Calculated properties

When WRuAg2 (Cmcm) is calculated with PET-MAD-S 1.6 (machine-learned potential) (remark: without LO-TO splitting), the highest Γ-point phonon frequency is 238 1/cm.
We ran HISS+SOC on CdSn2Se2Te (P3m1) (+3% equibiaxial strain in (0001), other strain components zero) and found that its theoretical VBM–CBM gap is 0.58 eV.